| Crystal | System | Theory | Remark | Integrated IR absorption intensity per cell, summed over both in-plane polarisations [km/mol] |
|---|---|---|---|---|
| α-cristobalite SiO₂(101) slab bearing 4.9 single silanols (≡Si-OH) per square nanometer of surface | band of the antisymmetric C-H stretch of CH3 bonded to N (the higher in wavenumber of 2 such; 6 modes per cell) at the reacting site after the step Ge-O-H* + Hf(NMe2)4 → Ge-O-Hf(NMe2)3* + HNMe2 (earlier: GeCl4 binds at O-H and loses Cl as HCl, then H2O replaces the grafted group's Cl with OH, releasing HCl (three times)), cell covering 1.6 square nanometres | GGA-PBEsol | not checked against measurements; the product may have lower forms; rough, from few k-points | 84 |